orthorhombic CdPdO₂ [No. 53] by DFT (r2SCAN) -> elastic shear modulus 22 GPa, Young's modulus of elasticity 63 GPa
rhombohedral AgSb₃ [No. 166] by r2SCAN+rVV10 -> density ρ 7.59 g/cc, signed distance to the hull of all other phases (positive above) 110 meV/atom, E_coh per atom 2.78 eV per atom, Fermi-level density of states 0.48 per eV per atom
hexagonal Na₃OI [No. 194] by r2SCAN+rVV10 -> ΔH_f -1.4 eV per atom
monoclinic K₂AuHg(101̄) slab [No. 11] by the study of adsorption in HSE06 (starting from r2SCAN's structures) -> hydrogen adsorption energy calculated with the HSE06 hybrid functional 0.19 eV
monoclinic Ge₃F₈ [No. 14] by r2SCAN+rVV10 -> elastic shear modulus 19 GPa, Young's modulus of elasticity 47 GPa
orthorhombic ThGe₂(101) slab [No. 65] by r2SCAN+rVV10 -> surface formation energy 1.3 J m-2
trigonal Sc₂Pd₃Ga [No. 164] by DFT (r2SCAN) -> ΔH_f -0.9 eV per atom
Pb7Sn8NbTe16 [Cm], (11-1) surface by r2SCAN+rVV10 -> surface formation energy 0.4 J m-2